Simulation summary

Fe3Mn2Ge [I41/amd] | r2SCAN meta-GGA | log moment slope with log volume 0.91 | hydrostatic bulk modulus 134 GPa
Sc6SiSe3S2 [C2/m] | r2SCAN meta-GGA | energy of formation -1.79 eV per atom
Al4AuY [Cmcm] | r2SCAN meta-GGA | reflectance (450 nm) 62 % | reflectance (550 nm) 61 % | reflectance (633 nm) 62 % | reflectance (650 nm) 61 %
U2CrCs2S6 [C2/m] | r²SCAN+rVV10 | energy of formation -1.56 eV per atom
TlNpO4 [C2/c] | r²SCAN shifted to the HSE06 gap+SOC | onset of direct absorption at 1 per μm 2.80 eV | theoretical onset above band gap 0.06 eV | onset of direct absorption at 10 per μm 3.31 eV | direct absorption at 589 nm 0.00 per μm | efficiency of an ideal solar cell 0.5 μm thick by direct absorption 6.9 %
C12H8AgF6N6P [P-1] | r²SCAN+rVV10 | elastic constant (C44) 9.2 GPa | elastic constant (C55) 8.8 GPa | elastic constant (C66) 20.7 GPa | elastic constant (C14) -2.6 GPa | elastic constant (C15) -7.9 GPa | elastic constant (C16) 3.2 GPa
CuC8H16S4I [I4] | r²SCAN+rVV10 | electron density of states mass 2.2 m_e | effective density of conduction states at 300 K 8.4e+19 per cm³ | distance to the next conduction band 0.51 eV | hole mass 43 m_e | hole density of states mass 24 m_e | effective density of valence states at 300 K 3e+21 per cm³
CuLaAsP [I4/mmm] | r2SCAN meta-GGA | energy of formation -1.03 eV per atom